Calculated properties

[r2SCAN linear response] La2GdO3 in Immm: magnon bandwidth from linear-response theory = 7 meV, paramagnetic Curie temperature θ_p from linear-response theory = -18 K, linear-response magnon speed = 2.5 km/s, molecular-field Néel point from a linear-response calculation = 72 K
[r2SCAN linear response] PrCrO4 in I41/amd: magnon bandwidth from linear-response theory = 22 meV, paramagnetic Curie temperature θ_p from linear-response theory = -47 K, linear-response magnon speed = 9.8 km/s, molecular-field Néel point from a linear-response calculation = 42 K